{"compound": "NaCaBiBr6", "space_group": "P-31c", "method": "r²SCAN+rVV10 shifted to the HSE06 gap", "onset of direct absorption at 1 per μm [eV]": 4.57, "calculated onset above band gap [eV]": 0.07, "onset of direct absorption at 10 per μm [eV]": 4.61, "direct absorption at 589 nm [per μm]": 0.00, "efficiency of an ideal solar cell 0.5 μm thick by direct absorption [%]": 0.0}